[r²SCAN molecular dynamics] pristine W(100), one impact of a neutral 8 eV He atom, incident along the normal, on a line that passes 1.86 Å from W at the top and 1.99 Å from W at the top, slab at 0 K, depths below the host's highest atom, negative above it (remark: one trajectory, not a mean): nearest-neighbor distance dNN of the projectile at 22.8 fs = 1.46 angstrom, nearest-neighbor distance dNN of the projectile at 26.6 fs = 1.66 angstrom, nearest-neighbor distance dNN of the projectile at 40.8 fs = 1.78 angstrom, nearest-neighbor distance dNN of the projectile at 49.3 fs = 2.33 angstrom, nearest-neighbor distance dNN of the projectile at 53 fs = 2.69 angstrom, nearest-neighbor distance dNN of the projectile at 60.2 fs = 3.67 angstrom